DFT results

## bare TiN(100) surface, reaction MoCl5 → MoCl4* + Cl* at a full inhibitor layer of acetone (bound by acetone → C3H5O* + ½ H2; 3.4 per nm²), less one molecule per cell,, 1.78 nm² slab cell, gas phase at 10 Pa
transition-state theory on r²SCAN+rVV10 results
remark: not checked against measurements; from a constrained structure, not a true saddle; the product can fall back, so it assumes a further step that takes 1 s; with estimated vibrations
lg(r_net / s⁻¹) per site, competing pathways excluded, T = 250 °C: -8.3
lg(r_net / s⁻¹) per site, competing pathways excluded, T = 400 °C: -6.3
lg(r_net / s⁻¹) per site, competing pathways excluded, T = 550 °C: -5.1

## amorphous HfO2 with 6.7 OH per nm², H2O adsorbed on a full inhibitor layer of butyl(dimethylamino)dimethylsilane (bound by SiMe2(nBu)(NMe2) + H* → SiC6H15* + C2H7N; 2.5 per nm²), 1.19 nm² cell
HSE06-D3(BJ)//r²SCAN+rVV10 results
remark: r2SCAN+rVV10 missed its lab check on layers' densities and losses; one patch of a glass that a learned potential made
molecular E_ads, negative for exothermic adsorption: -0.89 eV

## amorphous SiO2 with 4.1 OH per nm², reaction CCTBA → Co2(CO)5(C6H10)* + CO (CCTBA = dicobalt hexacarbonyl tert-butylacetylene) at a full inhibitor layer of (dimethylamino)trimethylsilane (bound by SiMe3(NMe2) + H* → SiC3H9* + C2H7N; 2.8 per nm²), less one molecule per cell,, 1.45 nm² cell
rev-vdW-DF2//r²SCAN+rVV10 results
remark: not checked against measurements; from a constrained structure, not a true saddle; one patch of a glass that a learned potential made; the slab has a lower form
E_TS − E(separated reactants): 0.78 eV
activation barrier from the adsorbed state: 1.57 eV
inhibitor-induced shift in transition-state energy (inhibited minus uninhibited surface, each at its best site): 0.10 eV

## clean W(110) surface, reaction WF6 → WF5* + F* at a full inhibitor layer of bis(dimethylamino)dimethylsilane (bound by SiMe2(NMe2)2 → SiC4H12N* + C2H6N*; 1.3 per nm²), less one molecule per cell,, 1.48 nm² slab cell, gas phase at 10 Pa
transition-state theory on rev-vdW-DF2//r²SCAN+rVV10 results
remark: not checked against measurements; other bonds change too; with estimated vibrations
lg(r_net / s⁻¹) per site, competing pathways excluded, T = 250 °C: 4.1
lg(r_net / s⁻¹) per site, competing pathways excluded, T = 400 °C: 4.1
lg(r_net / s⁻¹) per site, competing pathways excluded, T = 550 °C: 4.0

## clean Ru(0001) surface, tetrakis(dimethylamido)hafnium adsorbed on a full inhibitor layer of 1,3-diisopropylimidazol-2-ylidene (bound by IiPr → C9H15N2* + ½ H2; 1.9 per nm²), less one molecule per cell,, lateral cell area: 1.57 nm²
r²SCAN+rVV10 results
remark: it binds more strongly between the inhibitors
closest approach of the molecule's H to any surface Ru atom: 2.26 angstrom
vertical position of the precursor's Hf atom relative to the topmost non-hydrogen atom of the unperturbed layer, positive above: 1.3 angstrom
q_Bader of the adsorbed molecule: -0.05 e

## clean Cu(111) surface, reaction [C2H3O2]* + HfCp(OMe)3 → OMe* + [C2H3O2]Hf(C5H5)(OMe)2* (HfCp(OMe)3 = (cyclopentadienyl)trimethoxohafnium) at a full inhibitor layer of acetic acid (bound by AcOH → C2H3O2* + ½ H2; 6.7 per nm²), 1.48 nm² slab cell, gas phase at 10 Pa
transition-state theory on rev-vdW-DF2//r²SCAN+rVV10 results
remark: not checked against measurements; a higher saddle may lie on the way; a product has no bond to the surface, and might desorb; a surface atom is drawn up, over an unknown barrier; from a constrained structure, not a true saddle; the product can fall back, so it assumes a further step that takes 1 s; with estimated vibrations
lg(r_net / s⁻¹) per site, competing pathways excluded, T = 150 °C: -32.9
lg(r_net / s⁻¹) per site, competing pathways excluded, T = 250 °C: -29.8
lg(r_net / s⁻¹) per site, competing pathways excluded, T = 350 °C: -27.6